Calculated properties

| Formula | Functional | Result |
|---|---|---|
| Pt3Sn/Ru(0001) at +2% strain, 200 °C | RPBE harmonic vibrations | M–CO stretching frequency of atop CO 437 cm-1; C-O bond stretching frequency of CO in the on-top position 2054 cm-1 |
| −2% strained Pd(111) at 200 °C | RPBE harmonic vibrations | M–CO stretching frequency of atop CO 441 cm-1 |